DFT results

compound	symmetry	case	method	remark	result
Al2GaInSb2As2	Cm	+3.6% uniaxial strain along [010]	GGA-PBEsol	-	mean atomic volume 27.4 A^3/atom
Cu3CrSe4	P-43m	-	MACE-MPA-0 (machine-learned potential)	-	formation energy -0.30 eV atom⁻¹
GaAlN2	P4/nmm	+1.6% biaxial strain in the (001) plane, other dimensions held	r²SCAN	-	strain energy 8.074 meV atom⁻¹; average in-plane stress (tensile positive) 8.856 GPa
Rh3P3I5Br	P31m	-	LDA	without LO-TO splitting	maximum zone-center phonon frequency (no LO-TO splitting) 459 cm⁻¹